DFT results

Task: estimate the SevenNet-l3i5+D3(BJ) (machine-learned potential) result for GaAlO$_{3}$ [Cmc2$_{1}$].
Answer: highest phonon frequency at q = 0 for the cell used in the calculation 764.6 cm^-1

Task: estimate the DFT-PBEsol result for AlGaTe3 [Cc] (+2% biaxial strain in the (100) plane, other dimensions held).
Answer: lowest ω$_{opt}$(Γ) (< 0 if imaginary) 28.73 cm^-1